First-principles data

Within ωB97M-V//ωB97X-D3(BJ), the dissociation of gaseous (CuBr)2 into its monomers (remark: not checked against measurements) is found to have a bond dissociation energy (BDE) at 0 K of 2.26 eV. Within r²SCAN + a Boltzmann size-effect model, TiRh3 (Pm-3m) ((110) top surface, current along [001], single crystal with fully diffuse surfaces) (remark: not checked against measurements; its bulk resistivity comes from a calculation that missed its lab check) is found to have an electrical resistivity at T = 295 K for a square cross-section interconnect line with 5 nm width of 25.4 μΩ·cm, an electrical resistivity at T = 295 K for a square cross-section interconnect line with 10 nm width of 18.7 μΩ·cm and an electrical resistivity at T = 295 K for a square cross-section interconnect line with 20 nm width of 15.3 μΩ·cm. Within r²SCAN ΔSCF on r²SCAN+rVV10 geometries, a C atom (in C3H7Cl2Si; bonded to 2 H and 2 C) of the adsorbed product of the step O-H* + Si(nPr)Cl3 → O-Si(nPr)Cl2* + HCl on hydroxylated (0001) surface of α-Al₂O₃ with a bridging OH density of 15.3 nm⁻² (coverage 0.73 per nm²) (remark: not checked against measurements; the product may have lower forms) is found to have a core-level C 1s binding-energy shift (relative to C bonded to 2 H and 2 C in gaseous Si(nPr)Cl3) of -2.11 eV, an initial-state part of the C 1s shift (relative to C bonded to 2 H and 2 C in gaseous Si(nPr)Cl3) of -1.26 eV and a final-state (screening) part of the C 1s shift (relative to C bonded to 2 H and 2 C in gaseous Si(nPr)Cl3) of -0.85 eV. RP-phase Ba₂HfO₄ ((001) film at -2% biaxial strain, space group I4/mmm, the ideal Ruddlesden-Popper cell's axes a ≤ b) was studied in PBEsol on r²SCAN+rVV10 geometries (remark: not checked against measurements), where its a-axis Born effective charge averaged over the O atoms equals -2.77 e, its mean Born charge of oxygen in the b direction equals -2.77 e and its average Born effective charge of O along the c axis equals -2.68 e. Within binary-encounter-Bethe (BEB) theory on Hartree-Fock orbitals with an ωB97M-V threshold, gaseous SbH2I (name: dihydridoiodoantimony) (remark: not checked against measurements) is found to have a peak electron-impact TICS of 11.0 Å² and an electron ionization (EI) cross-section peak energy of 52 eV. Within PBEsol, rutile TiO2 with 2 Al for Ti and 1 O vacancy in 8 formula units (lowest arrangement found, (101) film clamped to the lattice of RuO2, space group P1, the ideal rutile cell's axes) (remark: not checked against measurements) is found to have a lattice constant a of 4.574 Å, a cell length b of 4.467 Å, a unit-cell edge length c of 2.957 Å, a volume per f.u. of 30.19 Å^3 and a maximum angular distortion of the unit cell from 90° of 1.8 deg. Within r2SCAN, a Ga atom (bonded to 4 O at 1.82 to 1.90 Å) in amorphous InGaZnO₄ with a low mass density of 5.24 g cm⁻³ (defect-free, quenched sample 8) (remark: such values missed their lab check; a learned potential made the glass) is found to have a nuclear quadrupole coupling constant C_Q of ⁷¹Ga of 14.5 MHz and an electric field gradient asymmetry parameter of 0.85. Within PBEsol, polar o-Hf₀.₅Zr₀.₅O₂ with 6.25% of the cations replaced by Gd and 1.56% of the O sites left vacant as compensation ((001) film at -1% biaxial strain, one quasi-random Hf15Zr15Gd2O63 cell) (remark: not checked against measurements) is found to have an a of 5.207 Å, a b-axis length of 5.002 Å and a cell parameter c of 5.123 Å. the surface reaction cyclo[C(C)CCHCHCH](a) → CCHCHCHCC(a) on the Ru(0001) facet was studied in rev-vdW-DF2 (remark: this method missed its lab check), where its activation energy (E_a) relative to the adsorbed reactant state equals 0.79 eV. polar orthorhombic (Pca21) HfO2 with Mg on 3.12% of the cation sites and compensating vacancies on 1.56% of the O sites ((001) film at +3% biaxial strain, one quasi-random Hf31MgO63 cell, lowest unconstrained path found for polarization reversal in 32 formula units) was studied in HSE06 on r²SCAN+rVV10 geometries (remark: not checked against measurements; the path passes a structure below both polar states; its saddle is one of uniform reversal), where its barrier height for polarization switching equals 7.7 meV per formula unit. Within r²SCAN with HSE06 band edges, Sb on the Ga site (Sb_Ga) in zinc-blende GaP (in the growth that favours it most, with chemical potentials relative to the elements of 0 eV for Sb and -1.05 eV for Ga) (remark: not checked against measurements) is found to have a defect formation energy at the valence band maximum (q = +2) of 0.05 eV, a defect formation energy at the valence band maximum (q = +1) of 0.97 eV, a defect formation energy at the valence band maximum (q = 0) of 2.33 eV, a defect formation energy at the valence band maximum (q = -1) of 4.47 eV, a defect formation energy at the valence band maximum (q = -2) of 6.90 eV and a formation energy for E_F in the middle of the band gap of 2.10 eV. Within RPBE//rev-vdW-DF2, the dissociation of adsorbed SiBr₂N(CH₃)₂ into adsorbed N(CH₃)₂ and SiBr₂ on the Si-terminated (112) surface of tetragonal WSi₂ is found to have an activation energy (E_a) relative to the adsorbed reactant state of 0.11 eV. Within DD-PBE0 on HSE06 geometries, N on the O site (N_O) in baddeleyite-type HfO₂ (charge +2, spin 1/2, on the O site with 3 Hf at a mean 2.08 Å, about C1 symmetry, nucleus: O with 3 Hf at 2.06 to 2.15 Å, 2.6 Å from the atom with the most spin) is found to have an isotropic ¹⁷O HFCC of -5.80 MHz, an anisotropic ¹⁷O hyperfine coupling constant b (A∥ = a + 2b) of -5.58 MHz and an integrated spin magnetization in the atom's Voronoi volume of 0.034 electrons. Within r²SCAN on r²SCAN+rVV10 geometries, a surface Al atom (bonded to 6 Ni and 4 Al, and to F of the adsorbate; 0.1 Å above the adsorbate-free surface's top heavy atom; one of 2 alike) beside reacted F2 (split into 2 × F (on Al)) on bare (110) face of NiAl (coverage 1.08 per nm²) (remark: other products may be lower) is found to have an initial-state Bader charge of Al (no core hole) of 1.73 e and an Al Bader charge (core-hole state, incl. hole charge) of 0.40 e. Within r2SCAN, polar o-phase HfO₂ with Zr replacing 75% of the cations plane by plane, in adjacent cation planes normal to its a axis (stress-free, Zr24Hf8O64 cell, single domain, axis 1 the long one and 3 along the polarization as counted from fluorite) (remark: not checked against measurements) is found to have an elastic modulus C44 of 89 GPa, an elastic modulus C55 of 87 GPa and an elastic modulus C66 of 126 GPa. AlBrI2 adsorbed on Al-terminated γ-TiAl(110) was studied in rev-vdW-DF2 (remark: some starts fell apart, so it may be short-lived), where its shortest Al-Ti distance (adsorbate Al, surface Ti) equals 2.67 Å, its shortest bond from adsorbate Al to surface Al equals 2.80 Å, its shortest Br-Al distance (adsorbate Br, surface Al) equals 2.54 Å, its shortest I-Al distance (adsorbate I, surface Al) equals 2.90 Å, its d(Al–Br) in the adsorbate equals 2.58 Å and its d_max(Al-I) within the adsorbate equals 2.73 Å. the gas-phase reaction SiF4 → SiF3 + F was studied in a collision-limit estimate on ωB97M-V//PBE0-D3(BJ) (remark: not checked against measurements), where its log10 of an upper bound on the high-pressure rate constant in s⁻¹ at 200 °C equals -56.9, its log10 of an upper bound on the high-pressure rate constant in s⁻¹ at 300 °C equals -43.8 and its log10 of an upper bound on the high-pressure rate constant in s⁻¹ at 400 °C equals -34.6. Within PBEsol + Boltzmann transport with a constant relaxation time, CaCu5 (P6/mmm) (r2SCAN structure) (remark: the same calculation in r2SCAN missed its lab check on Hall coefficients for a constant mean free path) is found to have a normal Hall coefficient at 295 K (low field along a, negative for n-type conduction) of -0.054 ×10⁻¹⁰ m³/C, a low-field ordinary R_H (295 K, H ∥ c) of -2.19 ×10⁻¹⁰ m³/C and a low-field ordinary Hall constant at 295 K, averaged over field directions (positive if hole-like) of -0.766 ×10⁻¹⁰ m³/C. Within LAK + Landauer transport, the bcc-Mo(110)/B1-TiC(001)/bcc-Mo(110) trilayer with 4 atomic layers of TiC (listed from the bottom up, matched at 7:5:7 surface cells, strained by up to 2%, each crystal's close-packed rows turned from the last one's by 9° then 9°) (remark: the same calculation in r2SCAN missed its lab check on sharp joins of pure metals; an idealized interface) is found to have an ASR (area-specific resistance) of 3.77 fΩ m², an electron reflection coefficient R (mean) of 80.9 % and a ballistic Landauer conductance per unit area of 0.2148 ×10¹⁵ S/m². Within rev-vdW-DF2, Ta(CH₃)(NH)Cl₂* on the N-terminated ε-TaN(10-11) surface (remark: this method missed its lab check; some starts fell apart, so it may be short-lived) is found to have a formation energy relative to Ta(s), CH₄(g), HCl(g), NH₃(g) and H₂(g) of -5.42 eV. Within RPBE on rescaled r²SCAN geometries, a freestanding [10-10]-oriented nanowire, 0.83 nm in diameter, of WC (No. 187) (26 atoms per repeat, as W13C13, 300 K, current along the wire) (remark: not checked against measurements; the k-mesh may miscount a channel) is found to have a ballistic conductance G_b of 2.06 G₀, a specific ballistic conductance G_b/A of 0.292 ×10¹⁵ S/m², a ballistic conductance per unit area normalised by its bulk value of 1.06, a relative conductivity σ/σ_bulk (constant-τ approximation, same τ for both) of 0.367 and a percentage of ballistic conductance carried by majority-spin electrons of 37 %. Si(111), with one H on each top Si atom, after adsorbing 5.2 HCl per nm² (1.15 nm² cell) was studied in r²SCAN+rVV10 (remark: a rebuilt layer, which a real surface needn't reach; from a provisional projection), where its mean ICOHP in the starting surface of the silicon–silicon back bonds that remain intact, surface Si subsequently bonded to 1 added H equals -5.53 eV and its final-state average ICOHP of the unbroken back bonds to Si of surface Si atoms having 1 added H neighbors equals -5.58 eV. Within rev-vdW-DF2, the surface step CHCHC* + O* → CCHC* + OH* on the (111) face of rhodium (remark: not checked against measurements) is found to have a reaction energy E_rxn, non-interacting separate adsorbates of 0.52 eV. Within r²SCAN + spin-orbit coupling, orthorhombic ZrRuP (r2SCAN structure, axes b < a < c) is found to have a Sharvin conductance per unit area through the (111) plane of 0.419 ×10¹⁵ S/m². Within harmonic transition-state theory on RPBE//rev-vdW-DF2, the surface step PO(ads) → O(ads) + P(ads) on C54-phase TiSi₂(111) with Si termination is found to have a base-10 logarithm of the forward reaction rate constant in s⁻¹ at 200 °C of 11.1, a base-10 logarithm of the forward reaction rate constant in s⁻¹ at 300 °C of 11.5, a base-10 logarithm of the forward reaction rate constant in s⁻¹ at 400 °C of 11.7 and a log10 k_b (s⁻¹ per site, unit coverages) at 300 °C of 3.2. Within PBEsol + Boltzmann transport with a constant relaxation time, Mg₂Ni₃P (No. 166) (r2SCAN structure) (remark: the same calculation in r2SCAN missed its lab check on Hall coefficients for a constant mean free path; so anisotropic that a polycrystal's value can lie far from the mean) is found to have a normal Hall coefficient at 295 K (low field along a, negative for n-type conduction) of -1.77 ×10⁻¹⁰ m³/C, a low-field ordinary R_H (295 K, H ∥ c) of -4.70 ×10⁻¹⁰ m³/C and a low-field ordinary Hall constant at 295 K, averaged over field directions (positive if hole-like) of -2.75 ×10⁻¹⁰ m³/C. the gas-phase dissociation Ru(C2Me2)(CO)3⁻ → Ru(CO)3⁻ + MeC≡CMe (C2Me2: 2-butyne) was studied in ωB97M-V//ωB97X-D3(BJ) (remark: not checked against measurements), where its 0 K dissociation energy equals 1.40 eV. Within rev-vdW-DF2, TaBr on Si-terminated TaSi₂(10-12) is found to have a sum of net atomic Bader charges over the adsorbate of 0.53 e, a Δφ on adsorption at 1.53 nm² per adsorbate of 0.09 eV and a maximum harmonic vibrational wavenumber of the adsorbate of 255 cm^-1. Within RPBE//r²SCAN+rVV10, the removal of one surface atom as Mo(g) on N adsorbed on clean Mo(100), coverage 2.5 nm⁻² (0.79 nm² cell) (remark: not checked against measurements; an upper bound; r2SCAN+rVV10's magnetism here may be an artefact) is found to have an energy required for removal at the least strongly held site found, any ligands being taken from the surface of 6.04 eV. Within LAK with a full core hole on r²SCAN geometries, an O atom (of a hydroxyl; neighbours Zn at 2.05 Å (which has 4 O), Zn at 2.06 Å (4 O), Zn at 2.08 Å (5 O); H at 0.985 Å; 0.98 Å from the defect) at interstitial H (charge +1; as a hydroxyl; nearest metals Zn at 2.5 Å, Zn at 2.5 Å, Zn at 2.6 Å, Zn at 2.6 Å and Zn at 2.6 Å) in amorphous In-Zn-O with In:Zn = 1:3 (1 eV broadening, energy scale calibrated to ZnO's measured peak) (remark: such values missed their lab check; a learned potential made the glass; includes a lasting rearrangement of the glass) is found to have an O K-edge absorption onset at a cross section of 0.25 Mb of 533.88 eV, an O K-edge XAS centroid (528–548 eV) of 539.55 eV, a 1st peak energy in O K-XANES (of 2 peaks) of 538.1 eV and an O K-edge absorption peak energy (2nd of 2 peaks) of 544.3 eV. a shorted metal-ferroelectric-metal structure of Pca2_1 HfO₂(001) with Mo-terminated MoN(0001) as top and bottom electrodes (8 cation planes thick, NiAs-type MoN strained to fit the film, abrupt single-domain model, polarization counted from cubic fluorite, at the interface that the polarization points away from) was studied in r²SCAN+rVV10 (remark: not checked against measurements; the electrode is strained by up to 5.7%), where its 2D density of O(film)···Mo(electrode) close contacts equals 22.9 per nm², its shortest contact distance between film O and electrode Mo atoms equals 2.11 Å, its ⟨d⟩ of O(film)–Mo(electrode) contacts equals 2.21 Å, its 2D density of Hf(film)···Mo(electrode) close contacts equals 24.2 per nm², its shortest contact distance between film Hf and electrode Mo atoms equals 2.91 Å and its ⟨d⟩ of Hf(film)–Mo(electrode) contacts equals 3.32 Å. Within scalar-relativistic r²SCAN, a two-atom system of uncharged Tc and Sb in free space (lowest electronic state found, the interaction energy over the bare nuclei's repulsion) (remark: not checked against measurements; r2SCAN's free Tc atom has a configuration that isn't the lowest in CCSD(T)) is found to have a screening function Φ(R = 1.8 Å) of 0.000359, a screening function Φ(R = 2 Å) of 4.1e-05, a screening function Φ(R = 2.2 Å) of -0.000117 and a screening function Φ(R = 2.4 Å) of -0.000180.